Within r²SCAN+rVV10, WTaCSi (R3m) is found to have a DOS within ~0.2 eV of EF of 0.697 states/eV per atom and a ⟨vF⟩ of 4.325 10⁵ m/s.
Within DFT (PBEsol), Ga2AlPSb2 (P3m1) is found to have a DOS within ~0.2 eV of EF of 0.049 states/eV per atom.
InAlPBi (R3m) (-4.5% biaxial (0001) strain at constant perpendicular cell length) was studied in DFT (LDA), where its DOS within ~0.2 eV of EF equals 0.019 states/eV per atom, its energy difference ΔE with respect to the unstrained lattice equals 54.50 meV per atom and its half-trace of the in-plane stress tensor (compression negative) equals -7.771 GPa.
Within DFT (r2SCAN), Cu2AgF3 (P-3m1) (remark: doubtful) is found to have a DOS within ~0.2 eV of EF of 0.573 states/eV per atom and a spin polarization ratio near the Fermi energy of -83.30 %.
TiWRuCo (P4mm) was studied in DFT (PBEsol), where its DOS within ~0.2 eV of EF equals 0.789 states/eV per atom, its ⟨vF⟩ equals 3.227 10⁵ m/s, its spin polarization ratio near the Fermi energy equals -7.15 % and its highest spin moment of any atom equals 0.689 Bohr magnetons.
Within WC, L12 TaIr3 (Pm-3m) is found to have a DOS within ~0.2 eV of EF of 0.378 states/eV per atom and a ⟨vF⟩ of 5.897 10⁵ m/s.
Within r²SCAN+rVV10, WReSSe3 (P3m1) (at 4 GPa) is found to have a DOS within ~0.2 eV of EF of 0.435 states/eV per atom, a spin polarization ratio near the Fermi energy of 22.49 % and a highest spin moment of any atom of 0.522 Bohr magnetons.
TiSi2 (titanium disilicide) (Fm-3m) was studied in AM05, where its DOS within ~0.2 eV of EF equals 1.073 states/eV per atom, its ⟨vF⟩ equals 3.362 10⁵ m/s, its spin polarization ratio near the Fermi energy equals 7.71 % and its highest spin moment of any atom equals 0.121 Bohr magnetons.